* amorphous Ga-Zn-O with Ga:Zn = 1:5, O atom (bonded to 2 Ga and 1 Zn; 3.95 Å from the defect) at interstitial H (charge -1; as H on metal; nearest metals Zn at 1.6 Å, Zn at 1.7 Å, Zn at 2.8 Å, Zn at 3.1 Å and Zn at 3.2 Å): LAK on r2SCAN geometries (remark: such values missed their lab check; a learned potential made the glass; usually not the lowest form at this charge; includes a lasting rearrangement of the glass) C_Q(¹⁷O) 4.07 MHz